Calculated properties

| Formula | Symmetry | System | Method | Result |
|---|---|---|---|---|
| Ge | Fd-3m | interstitial He at the 90° Shockley partial, Burgers vector 1/6⟨112⟩, line along ⟨110⟩, glide plane (111), core structure: glide set, with the double-period reconstruction, one defect per 16.1 Å of line | r²SCAN | nearest-neighbor distance of He at the dislocation core, charge state 0 2.74 Å; q_Löwdin(He) at the dislocation core, defect charge q = 0 0.04 e; distance from the dislocation core center to the most stable site, q = 0 2.0 Å; ΔV/V (Voronoi) of its most favorable site in the clean core (q = 0) 3.8 % |
| cubic elemental silicon | Fd-3m, cubic | interstitial helium atom at a 90° Shockley partial dislocation, Burgers vector 1/6⟨112⟩, line along ⟨110⟩, glide plane (111), core structure: glide set, with the single-period reconstruction, one defect per 15.4 Å of line | r²SCAN | nearest-neighbour distance of He in the bulk, charge state 0 2.40 Å; Löwdin charge of He in the bulk, charge state 0 0.06 e; defect-induced volume change upon relaxation in the bulk, charge 0 4.4 Å^3 |